Computed values

## gas-phase reaction Ti(NMe2)3(NEt2) → Ti(NMe2)3 + NEt2
a collision-limit estimate on ωB97M(2)//PBE0-D3(BJ) results
remark: not checked against measurements
upper bound on log10(k∞/s⁻¹) at 200 °C: -17.7
upper bound on log10(k∞/s⁻¹) at 300 °C: -11.2
upper bound on log10(k∞/s⁻¹) at 400 °C: -6.6

## gas-phase reaction SOCl2 → SOCl + Cl
a collision-limit estimate on r²SCAN-D4//PBE0-D3(BJ) results
remark: not checked against measurements
upper bound on log10(k∞/s⁻¹) at 200 °C: -7.5
upper bound on log10(k∞/s⁻¹) at 300 °C: -3.2
upper bound on log10(k∞/s⁻¹) at 400 °C: -0.3

## gas-phase reaction Pb(NEtMe)4 → Pb(NEtMe)3 + NEtMe
a collision-limit estimate on PBE0-D3(BJ) results
remark: not checked against measurements; at the collision or kT/h limit
upper bound on log10(k∞/s⁻¹) at 300 °C: 13.1
upper bound on log10(k∞/s⁻¹) at 400 °C: 13.1

## gas-phase reaction GaMe(OH)2 → Ga(OH)2 + Me
a collision-limit estimate on ωB97M-V//PBE0-D3(BJ) results
remark: not checked against measurements
upper bound on log10(k∞/s⁻¹) at 200 °C: -17.4
upper bound on log10(k∞/s⁻¹) at 300 °C: -11.2
upper bound on log10(k∞/s⁻¹) at 400 °C: -6.9